Calculated properties

## Nb2IrZn in Pmmm
DFT (r2SCAN) results
total DOS at the Fermi energy calculated with SOC: 0.56 per eV per atom
binding energy per atom relative to free atoms (SOC included): 5.51 eV per atom